Simulation summary

Compound & Space group & Case & Method & Remark & Surface energy [J/m2] \\
\hline
TiNb$_{2}$Mo$_{4}$Al (10$\bar{1}$0) surface & R$\bar{3}$m & 3.9 Å film & HSE06 & doubtful: it includes the strain energy of another functional's geometry & 2.52 \\
AlNbC$_{2}$ (11$\bar{2}$0) surface & R$\bar{3}$m & 4.7 Å film & HSE06 & doubtful: it includes the strain energy of another functional's geometry & 3.18 \\
CuBiO$_{2}$ (0 1 0) surface & C2/m & 3.6 Å film & MACE-MPA-0 (machine-learned potential) & - & 0.19 \\
B2 RhGa (1 1 0) surface & - & 4.2 Å film & PBEsol & - & 1.72 \\